Simulation summary

crystal; case; theory; remark; thermochemical onset at 0 K [eV]
the gas-phase dissociative ionization e⁻ + InMe(PH3) → InMe + PH3⁺ + 2 e⁻; -; CCSD(T)//ωB97X-D3(BJ); not checked against measurements; 9.94
gas-phase dissociative electron attachment e⁻ + BMe2(PH3) → BMe(PH3) + CH3⁻; -; ωB97M-V//ωB97X-D3(BJ); "not checked against measurements; a ground state's spin is unsure"; 3.93
gas-phase ion-pair formation e⁻ + CH2NH2 → CH2=NH⁺ + H⁻ + e⁻; parent molecule: aminomethyl radical; r2SCAN-D4//ωB97X-D3(BJ); not checked against measurements; 10.73
the gas-phase dissociative electron attachment e⁻ + InH2(tBu) → InH(tBu)⁻ + H; -; ωB97M-V//ωB97X-D3(BJ); not checked against measurements; 1.58
electron-capture-induced dissociation of vapor-phase Ge(CF₃) into CF₃ and Ge⁻; -; r2SCAN-D4//ωB97X-D3(BJ); not checked against measurements; 1.02
the gas-phase dissociative electron attachment e⁻ + MoOCl → MoCl + O⁻; -; r2SCAN-D4//ωB97X-D3(BJ); not checked against measurements; 4.80
the gas-phase dissociative ionization e⁻ + TaF → Ta + F⁺ + 2 e⁻; -; ωB97M-V//ωB97X-D3(BJ); "not checked against measurements; includes a large, rough spin-orbit shift; an atom's spin-orbit lowering may be too small"; 23.34
gas-phase dissociative ionization e⁻ + WCl5(SMe2) → WCl4(SMe2) + Cl⁺ + 2 e⁻; -; PBE0-D3(BJ)//ωB97X-D3(BJ); not checked against measurements; 15.63
gas-phase ion-pair formation e⁻ + GeCl(OMe) → Ge(OMe)⁺ + Cl⁻ + e⁻; -; PBE0-D3(BJ)//ωB97X-D3(BJ); not checked against measurements; 7.31
ion-pair production in the gas phase (e + SiF(NH₂) → Si(NH₂)⁺ + F⁻ + e); -; ωB97M-V//ωB97X-D3(BJ); not checked against measurements; 9.69
reaction Ir(NH₃)(g) + e⁻ → Ir(g) + NH₃⁺(g) + 2e⁻; -; B2GP-PLYP-D3(BJ)//ωB97X-D3(BJ); "not checked against measurements; spin-contaminated"; 11.04
the gas-phase dissociative electron attachment e⁻ + ReOCl → ReO + Cl⁻; -; r2SCAN-D4//ωB97X-D3(BJ); "not checked against measurements; a ground state's spin is unsure; lacks the spin-orbit correction"; 1.27
gas-phase dissociative electron attachment e⁻ + SiH2(NHtBu) → SiH2 + NHtBu⁻; -; r2SCAN-D4//ωB97X-D3(BJ); not checked against measurements; 2.74
gas-phase DEA channel TaO(OH)₃ + e⁻ → TaO(OH)₂⁻ + OH; -; r2SCAN-D4//ωB97X-D3(BJ); not checked against measurements; 4.47
the gas-phase ion-pair formation e⁻ + SeCl → Se⁺ + Cl⁻ + e⁻; -; PBE0-D3(BJ)//ωB97X-D3(BJ); not checked against measurements; 9.02
gas-phase dissociative ionization e⁻ + Si(nPr)Cl2 → SiCl2 + nPr⁺ (rearranged) + 2 e⁻; -; ωB97M-V//ωB97X-D3(BJ); not checked against measurements; 8.86
gas-phase dissociative ionization e⁻ + AlCl3(py) → AlCl3 + pyridine⁺ + 2 e⁻; py: pyridine; PBE0-D3(BJ)//ωB97X-D3(BJ); not checked against measurements; 10.71
gas-phase EI fragmentation WFCl + e⁻ → [WCl]⁺ + F + 2e⁻; -; B2GP-PLYP-D3(BJ)//ωB97X-D3(BJ); "not checked against measurements; a ground state's spin is unsure"; 14.00
gas-phase dissociative electron attachment e⁻ + CF2=CFCH=CH2 → CF2CFCHCH + H⁻; parent molecule: 1,1,2-trifluoro-1,3-butadiene; ωB97M-V//ωB97X-D3(BJ); not checked against measurements; 4.07
gas-phase dissociative electron attachment e⁻ + 4-NCC6H4NH2 → C6H6N (SMILES Nc1cc[c]cc1) + CN⁻; parent molecule: 4-aminobenzonitrile; r2SCAN-D4//ωB97X-D3(BJ); not checked against measurements; 2.00
the gas-phase dissociative ionization e⁻ + AlH(NH2) → Al(NH2)⁺ + H + 2 e⁻; -; B2GP-PLYP-D3(BJ)//ωB97X-D3(BJ); not checked against measurements; 10.08
the gas-phase dissociative ionization e⁻ + AlH2(OiPr) → AlH2⁺ + OiPr + 2 e⁻; -; CCSD(T)//ωB97X-D3(BJ); not checked against measurements; 12.19
the gas-phase dissociative ionization e⁻ + SiMe(OH)2 → Si(OH)2⁺ + CH3 + 2 e⁻; -; B2GP-PLYP-D3(BJ)//ωB97X-D3(BJ); not checked against measurements; 10.69
gas-phase dissociative ionization e⁻ + Et2O → CH3CH2OCH2CH2 + H⁺ + 2 e⁻; parent molecule: diethyl ether; CCSD(T)//ωB97X-D3(BJ); -; 17.93
electron-attachment-induced cleavage of vapor-phase SiOFBr into neutral SiOF and the atomic bromine anion; -; CCSD(T)//ωB97X-D3(BJ); not checked against measurements; 0.40
I-loss channel forming YI₂⁻ in DEA to gaseous YI₃; -; CCSD(T)//ωB97X-D3(BJ); not checked against measurements; 2.01
Cl-loss channel forming AlCl(AsH₃)⁻ in DEA to gaseous AlCl₂(AsH₃); -; r2SCAN-D4//ωB97X-D3(BJ); not checked against measurements; 3.15
H-loss channel forming Si(NSi₂H₆)⁻ in DEA to gaseous SiH(NSi₂H₆); -; PBE0-D3(BJ)//ωB97X-D3(BJ); not checked against measurements; 2.05
gas-phase dissociative electron attachment e⁻ + SiF2(OMe) → SiF(OMe) + F⁻; -; r2SCAN-D4//ωB97X-D3(BJ); not checked against measurements; 1.46
gas-phase electron-impact dissociative ionization Pt(CO)₄ + e⁻ → CO⁺ + Pt(CO)₃ + 2e⁻; -; ωB97M-V//ωB97X-D3(BJ); not checked against measurements; 14.80
gas-phase dissociative electron attachment e⁻ + CF3CH=CHCF3 → CF3CHCH + CF3⁻; parent molecule: (E)-1,1,1,4,4,4-hexafluoro-2-butene; B2GP-PLYP-D3(BJ)//ωB97X-D3(BJ); not checked against measurements; 2.93
the gas-phase dissociative electron attachment e⁻ + HfCl2(OMe) → HfCl2⁻ + OCH3; -; r2SCAN-D4//ωB97X-D3(BJ); not checked against measurements; 4.07